Calculated properties

tetragonal B₂LaNRh₂ in No. 139 was studied in DFT-r2SCAN, where its La 5d projected DOS at the Fermi level (states/eV per La atom) equals 0.29, its La 4f projected DOS at the Fermi level (states/eV per La atom) equals 0.042, its Rh 4d projected DOS at the Fermi level (states/eV per Rh atom) equals 0.12, its B 2p projected DOS at the Fermi level (states/eV per B atom) equals 0.092 and its N 2p projected DOS at the Fermi level (states/eV per N atom) equals 0.054.

Within DFT-r2SCAN, tetragonal As₃InLa₂Pd₄ in No. 115 is found to have an As 4p projected DOS at the Fermi level (states/eV per As atom) of 0.36.

orthorhombic IrTe₄V in No. 31 was studied in r2SCAN+rVV10, where its Ir 5d projected DOS at the Fermi level (states/eV per Ir atom) equals 0.12, its V 3d projected DOS at the Fermi level (states/eV per V atom) equals 0.64, its Te 5s projected DOS at the Fermi level (states/eV per Te atom) equals 0.007 and its Te 5p projected DOS at the Fermi level (states/eV per Te atom) equals 0.24.

Within DFT-r2SCAN, ScRu2Al10 in Cmcm is found to have a Sc 3d projected DOS at the Fermi level (states/eV per Sc atom) of 0.68, a Ru 4d projected DOS at the Fermi level (states/eV per Ru atom) of 0.28 and an Al 3p projected DOS at the Fermi level (states/eV per Al atom) of 0.19.

Within DFT-r2SCAN, monoclinic Pd₅Sb₂Te₂ in No. 12 is found to have a Pd 4d projected DOS at the Fermi level (states/eV per Pd atom) of 0.28, a Sb 5s projected DOS at the Fermi level (states/eV per Sb atom) of 0.057, a Sb 5p projected DOS at the Fermi level (states/eV per Sb atom) of 0.47, a Te 5s projected DOS at the Fermi level (states/eV per Te atom) of 0.034 and a Te 5p projected DOS at the Fermi level (states/eV per Te atom) of 0.46.

La6Bi2AsSe3 in C2/m was studied in r2SCAN+rVV10, where its Se 4p projected DOS at the Fermi level (states/eV per Se atom) equals 0.050.

Within r2SCAN+U, cubic Cu₃Fe₄MgO₁₂ in No. 204 is found to have a Cu 3d projected DOS at the Fermi level (states/eV per Cu atom) of 0.034, a Fe 3d projected DOS at the Fermi level (states/eV per Fe atom) of 0.094 and an O 2p projected DOS at the Fermi level (states/eV per O atom) of 0.10.

rhombohedral Co₃NiY₂ in No. 166 was studied in DFT-r2SCAN, where its Y 4d projected DOS at the Fermi level (states/eV per Y atom) equals 0.23, its Co 3d projected DOS at the Fermi level (states/eV per Co atom) equals 0.25 and its Ni 3d projected DOS at the Fermi level (states/eV per Ni atom) equals 0.18.

monoclinic Co₂Cr₆CuSe₁₂ in No. 12 was studied in DFT-r2SCAN, where its Cu 3d projected DOS at the Fermi level (states/eV per Cu atom) equals 0.52, its Co 3d projected DOS at the Fermi level (states/eV per Co atom) equals 0.13, its Cr 3d projected DOS at the Fermi level (states/eV per Cr atom) equals 0.12 and its Se 4p projected DOS at the Fermi level (states/eV per Se atom) equals 0.26.

rhombohedral CoLa₆PdPt₂ in No. 146 was studied in DFT-r2SCAN, where its La 5d projected DOS at the Fermi level (states/eV per La atom) equals 0.82, its La 4f projected DOS at the Fermi level (states/eV per La atom) equals 0.081, its Co 3d projected DOS at the Fermi level (states/eV per Co atom) equals 0.31, its Pd 4d projected DOS at the Fermi level (states/eV per Pd atom) equals 0.091 and its Pt 5d projected DOS at the Fermi level (states/eV per Pt atom) equals 0.097.

Within r2SCAN+rVV10, monoclinic Nb₅Te₈ in No. 12 is found to have a Nb 4d projected DOS at the Fermi level (states/eV per Nb atom) of 0.60, a Te 5s projected DOS at the Fermi level (states/eV per Te atom) of 0.006 and a Te 5p projected DOS at the Fermi level (states/eV per Te atom) of 0.15.

Within DFT-r2SCAN, cubic AuInNi₄ in No. 216 is found to have a Ni 3d projected DOS at the Fermi level (states/eV per Ni atom) of 0.92, an Au 5d projected DOS at the Fermi level (states/eV per Au atom) of 0.10, an In 5s projected DOS at the Fermi level (states/eV per In atom) of 0.12 and an In 5p projected DOS at the Fermi level (states/eV per In atom) of 0.19.

tetragonal Al₂Sc₂Zn in No. 127 was studied in DFT-r2SCAN, where its Sc 3d projected DOS at the Fermi level (states/eV per Sc atom) equals 0.63, its Zn 3d projected DOS at the Fermi level (states/eV per Zn atom) equals 0.010 and its Al 3p projected DOS at the Fermi level (states/eV per Al atom) equals 0.19.

Nb2VRu3 in Pmma was studied in DFT-r2SCAN, where its Nb 4d projected DOS at the Fermi level (states/eV per Nb atom) equals 0.86, its V 3d projected DOS at the Fermi level (states/eV per V atom) equals 0.77 and its Ru 4d projected DOS at the Fermi level (states/eV per Ru atom) equals 0.41.

Within DFT-r2SCAN, tetragonal CoIn₅Y in No. 123 is found to have an Y 4d projected DOS at the Fermi level (states/eV per Y atom) of 0.38, a Co 3d projected DOS at the Fermi level (states/eV per Co atom) of 0.68, an In 5s projected DOS at the Fermi level (states/eV per In atom) of 0.034 and an In 5p projected DOS at the Fermi level (states/eV per In atom) of 0.18.

Within DFT-r2SCAN, tetragonal EuRh₂Si₂ in No. 139 is found to have a Eu 5d projected DOS at the Fermi level (states/eV per Eu atom) of 0.43, a Eu 4f projected DOS at the Fermi level (states/eV per Eu atom) of 1.11, a Rh 4d projected DOS at the Fermi level (states/eV per Rh atom) of 0.26 and a Si 3p projected DOS at the Fermi level (states/eV per Si atom) of 0.20.